Computed values

Within PET-OMat-S (machine-learned potential), orthorhombic Ta3Hf2C5 in Immm, orthorhombic is found to have an atomic volume of 11.7 Å^3/atom.
The (010) surface of Ta3CN2 in Amm2 (4.6 Å film) was studied in PET-MAD-S 1.6 (machine-learned potential), where its E_surf equals 3.13 J/m2.